Simulation summary

Ba2AlSiP [P21/m] was studied in PET-OMat-S (machine-learned potential) (remark: without LO-TO splitting), where its highest Γ-point phonon frequency equals 438 cm^-1.

Within EAM (force field), TaWMo2Co12 [P-6m2] (remark: without LO-TO splitting) is found to have a highest Γ-point phonon frequency of 297 cm^-1.